Simulation summary

## β-gallium oxide, nearest-neighbor $\mathrm{Be_{Ga}}$–$\mathrm{F_{O}}$ pair, charge +1, spin 1/2, on the Ga site with 4 O at a mean 1.84 Å and the O site with 3 Ga at a mean 1.91 Å, about C1 symmetry, nucleus: Ga with 6 O at 1.91 to 2.13 Å, 2.13 Å from the atom with the most spin
HSE06 results
remark: the isotropic part lacks core polarization
principal value of A(⁶⁹Ga) closest to zero: -32.4 MHz
gallium-69 hyperfine parameter along the principal axis of second-strongest coupling: -32.6 MHz
⁶⁹Ga principal hyperfine coupling constant (largest in magnitude): -33.6 MHz

## zincite (zinc oxide), nearest-neighbor $\mathrm{N_{O}}$–$\mathrm{Na_{Zn}}$ pair, charge +2, spin 1, about C1 symmetry, nucleus: O with 1 N at 1.25 Å, 1 Zn at 2.11 Å and 1 Na at 2.21 Å, 1.25 Å from the atom with the most spin
HSE06 results
p-projected spin magnetization within the atom's PAW sphere: 0.494 electrons

## amorphous ternary oxide containing gallium and zinc in a mole ratio of 1 to 1, Ga atom (bonded to 4 O at 1.84 to 1.88 Å), non-defective cell, melt-quench realization 5
r2SCAN with semicore states results
remark: such values missed their lab check; a learned potential made the glass
⁷¹Ga NMR quadrupolar coupling parameter C_Q: 19.3 MHz

## NH$_2$/NH-terminated β-Si$_3$N$_4$(0001) (6.0 NH$_2$ nm⁻², 6.0 NH nm⁻²), band of the Si-C stretch of CH3 bonded to Si (mixed with the symmetric Si-N stretch of NH bonded to two Si; one mode per cell) at the reacting site after the step N-H* + SiMe3Cl → N-SiMe3* + HCl, 1.5 nm² per periodic cell
r2SCAN+rVV10 results
remark: the product may have lower forms
average length of the bonds undergoing the stretching vibration: 1.872 Å
Cartesian force constant of the bonded pair projected onto the bond axis: 14.4 eV/Å²

## monoclinic hafnium oxide, nearest-neighbor $\mathrm{N_{O}}$–$\mathrm{Ta_{Hf}}$ pair, 4-fold Hf-coordinated O site, mean distance 2.20 Å, total magnetic moment 1 μB for q = +1 and 0 μB for q = 0, metastable configuration for q = +1
DD-r2SCAN results
remark: one charge is never the lowest (negative U)
mass-weighted lattice relaxation ΔQ between the +1 and 0 charge states: 3.25 amu^½ Å
maximum displacement of any atom between the q = +1 and q = 0 geometries: 0.16 Å

## a-InGaZnO (In:Ga:Zn = 1:1:4), O atom (bonded to 3 Zn at 1.90 to 1.94 Å), non-defective cell, melt-quench realization 5
LAK on r2SCAN geometries results
remark: such values missed their lab check; a learned potential made the glass
¹⁷O QCC (C_Q): 3.38 MHz

## amorphous ternary oxide containing indium and zinc in a mole ratio of 1 to 5, Zn atom (bonded to 4 O; 3.90 Å from the defect) at an O vacancy holding one H (charge +1; as H on metal; the missing O was bonded to 2 In and 1 Zn; nearest metals Zn at 2.0 Å, In at 2.1 Å, In at 2.5 Å, Zn at 2.8 Å and Zn at 3.2 Å)
LAK on r2SCAN geometries results
remark: such values missed their lab check; a learned potential made the glass
⁶⁷Zn quadrupole coupling constant (C_Q): -12.2 MHz

## gaseous MnCl(CO)2, name: dicarbonylchloromanganese
G0W0@ωB97X-D3(BJ)//ωB97X-D3(BJ) results
remark: not checked against measurements
ionisation energy of occupied level 13, counted from the highest, degenerate levels grouped: 15.7 eV
ionisation energy of occupied level 14, counted from the highest, degenerate levels grouped: 16.3 eV
ionisation energy of occupied level 15, counted from the highest, degenerate levels grouped: 16.6 eV
ionisation energy of occupied level 16, counted from the highest, degenerate levels grouped: 16.9 eV
ionisation energy of occupied level 17, counted from the highest, degenerate levels grouped: 19.8 eV
ionisation energy of occupied level 18, counted from the highest, degenerate levels grouped: 23.2 eV

## reaction Rh(CH2CHCH2)(CO)2* → Rh(CH2CHCH)(CO)2* + H* on Si-terminated MnP-type RhSi(011) (axes b < a < c) precovered with 3.8 CH2CHCH2 per nm², slab cell with a surface area of 1.58 nm²
harmonic transition-state theory on optB88-vdW//rev-vdW-DF2 results
remark: the same calculation in rev-vdW-DF2 missed its lab check on clean surfaces' barriers; the layer has a lower arrangement that the search missed; the barrier may be far too high, as the path may not begin at the reactant's lowest pose; the barrier may be too low, as DFT didn't follow the whole path; may be too fast, as any rise to the separated fragments isn't counted
decadic logarithm of the forward rate coefficient in s⁻¹ at 200 °C: 1.9
decadic logarithm of the forward rate coefficient in s⁻¹ at 300 °C: 4.1
decadic logarithm of the forward rate coefficient in s⁻¹ at 400 °C: 5.7

## amorphous In-Ga-Zn oxide (In:Ga:Zn = 2:3:1), O atom (bonded to 1 In and 2 Ga; to 1 In and 3 Ga without the defect; 3.17 Å from the defect) at an O vacancy holding one H (charge -1; as H on metal; the missing O was bonded to 1 In, 1 Ga and 1 Zn; nearest metals In at 1.8 Å, Zn at 2.1 Å, Ga at 2.3 Å, In at 3.2 Å and In at 3.3 Å)
HSE06 on r2SCAN geometries results
remark: such values missed their lab check; a learned potential made the glass; it may ionize in a larger cell; metals trap two of the electrons, and in HSE06 such forms are almost never as stable as charge +1; includes a lasting rearrangement of the glass
¹⁷O QCC (C_Q): 5.46 MHz

## interstitial Co atom in a-SiO$_2$ with an OH:Si ratio of 1:6, defect charge +1, E$_F$ at mid-gap, mean over cells (lowest-energy site in each)
DD-PBE0 on r2SCAN geometries results
remark: not checked against measurements; the glass is a bond-switching model
E$_{sol}$ (ref. free Co atom): -2.28 eV

## SiO$_2$(101) (α-cristobalite, 4.9 single silanols/nm²), reaction O-GaEt(OH)* + H2O → O-Ga(OH)2* + C2H6 (co-reactant's ligand exchange; following O-H* + GaEt3 → O-GaEt2* + C2H6 and then O-GaEt2* + H2O → O-GaEt(OH)* + C2H6; the grafted Ga is bonded to one O and one OH of the surface), A$_{cell}$ = 1.63 nm²
HSE06-D3(BJ)//r2SCAN+rVV10 results
calculated E$_{LUMO}$ − E$_{HOMO}$ of the thin slab before the step (surface states counted): 6.35 eV
highest occupied level of the slab relative to the vacuum level before the reaction: -7.50 eV
slab LUMO energy relative to vacuum before the reaction step: -1.15 eV
calculated final-state band gap E$_g$ of the thin slab (with surface states, without any gas-phase product): 6.38 eV
vacuum-referenced highest occupied level of the reacted slab once any volatile product has desorbed: -8.21 eV
post-reaction slab LUMO (vs. vacuum, any volatile product removed): -1.83 eV

## Si(OSiH$_3$)(OH)$_2$-OSiH$_3$ cluster model of SiO$_2$ in the second intermediate state of silicon–oxygen bond scission by HF$_2$⁻ in water, 2 further explicit waters, etchant at 1 mol/L, associative path; at this point: adduct
B3LYP-D4/C-PCM results
Si–O(leaving group) distance: 1.896 Å
length of the new Si-F bond: 1.705 Å
angle between the newly bound group and the leaving group at the reaction center: 176 deg

## silver adatom on platinum (100)
r2SCAN+rVV10 results
d(ad–Pt), shortest, most stable site: 2.73 Å
vertical distance above the outermost atom of the clean surface, at the minimum-energy site: 1.85 Å
Bader charge at the preferred adsorption site: 0.28 e
absolute Hirshfeld spin moment of the adatom at its most stable site: 0.00 Bohr magnetons

## reaction NiCl2* + SiCl3* → NiCl* + SiCl4* on Ni/Si-terminated NiSi(010) (axes b < a < c)
r2SCAN+rVV10//rev-vdW-DF2 results
remark: the same calculation in rev-vdW-DF2 missed its lab check; the top lies below the separated reactants or products
activation energy relative to the separately adsorbed reactants: 0.69 eV

## polar orthorhombic (Pca21) Hf0.5Zr0.5O2 with Se on 6.25% of the anion sites, stress-free, one quasi-random Hf16Zr16O60Se4 cell
PBEsol results
mean strain-clamped static permittivity, electronic plus ionic: 28.7
ε$_{aa}$(0) at fixed strain, a being the long axis: 24.8
static dielectric tensor component ε$_{22}$ at constant strain: 28.1
static k value along the polar c axis at fixed strain: 33.2

## free-standing (001) slab of monoclinic (P21/c) ZrO$_2$ with 6 cation layers, 2×1 cell, bare, 1 Nb on Zr sites and 1 N on O sites per 54 Å² cell, dopants in the second cation layer
LDA on r2SCAN+rVV10 geometries results
remark: not checked against measurements
Nb incorporation energy from monoclinic NbON with monoclinic ZrO$_2$ formed: 0.582 eV per Nb
ΔE$_{vac}$(doped) − ΔE$_{vac}$(undoped) with ΔE$_{vac}$ taken as dopant-side face minus far face: 0.14 eV

## amorphous ternary oxide containing indium and zinc in a mole ratio of 1 to 2, In atom (with a share of the trapped electrons; neighbours O at 2.09, 2.09, 2.10 and 2.20 Å; nearest metal In at 2.79 Å; 5.31 Å from the defect) at interstitial H (charge -1; as a hydroxyl; nearest metals Zn at 2.3 Å, Zn at 2.4 Å, In at 2.8 Å, Zn at 3.0 Å and In at 3.0 Å)
r2SCAN results
remark: such values missed their lab check, which had only other elements; a learned potential made the glass; it may ionize in a larger cell; metals trap two of the electrons, and in HSE06 such forms are almost never as stable as charge +1
¹¹⁵In quadrupolar coupling constant C_Q: 308 MHz
EFG asymmetry parameter η: 0.33

## H interstitial in amorphous In-Al-O (In:Al = 2:1), charge +1 (hydroxyl), O–In bond lengths 2.17, 2.18 and 2.41 Å, H to next O 1.57 Å
r2SCAN results
remark: a learned potential made the glass; this method's wavenumbers just missed their lab check
harmonic O–H bond-stretching wavenumber: 2914 cm-1
bond length d(O-H): 1.006 Å
net atomic charge of H from Bader analysis: 0.62 e

## an extra La atom in amorphous Ta2N, relaxed from the largest voids, mean over sites
r2SCAN results
remark: not checked against measurements; a learned potential made the glass; an estimate, as the glass settled further at some sites
heat of solution relative to bulk La: 1.22 eV

## ordered Hf$_{0.5}$Zr$_{0.5}$O$_2$ [Pc, monoclinic], nearest-neighbor $\mathrm{V_{O}}$–$\mathrm{H_{i}}$ pair, at an O site coordinated by 2 Hf and 2 Zr (mean distance 2.19 Å), magnetic moment 1 μB in charge state 0 and 0 μB in charge state -1, metastable configuration in charge state 0
HISS results
remark: one charge is never the lowest (negative U)
mass-weighted lattice relaxation ΔQ between the 0 and -1 charge states: 2.59 amu^½ Å
maximum displacement of any atom between the q = 0 and q = -1 geometries: 0.73 Å

## one Cr atom on free-standing monolayer 1H-MoS$_2$ with one S vacancy in the top face, under 2% biaxial tensile strain
RPBE on r2SCAN+rVV10 geometries results
remark: the same calculation in r2SCAN+rVV10 missed its lab check; the top is a crossing of two electronic states
saddle-point energy for permeation relative to the free atom: 0.83 eV
ΔE$_{TS}$ for passing through the sheet (ref. adatom on pristine sheet): 1.68 eV

## Si(110), with one H on each top Si atom, then modified (added HF: 4.8 per nm²), recoil ejection of H from the surface, kick along the outward normal to the H atom, which has 1 H-Si bond to the surface and lies 0.05 Å below the highest atom, 1.25 nm² cell at 0 K, one trajectory after a recoil of 4.338 eV
r2SCAN molecular dynamics results
height gained by the hydrogen atom after 1.93 fs: 0.54 Å
height gained by the hydrogen atom after 4.21 fs: 1.06 Å
height gained by the hydrogen atom after 7.24 fs: 1.55 Å
height gained by the hydrogen atom after 11.22 fs: 2.00 Å
height gained by the hydrogen atom after 17.9 fs: 2.54 Å

## MoO$_2$F$_2$ adsorbed on the Mo(110) surface precovered with 23.2 × 10^14 B atoms/cm², slab cell with a surface area of 1.12 nm²
rev-vdW-DF2 results
nearest-neighbour Mo_ads–B_surf distance: 2.43 Å
nearest-neighbour O_ads–B_surf distance: 1.35 Å
longest Mo–O bond in the adsorbed species: 1.91 Å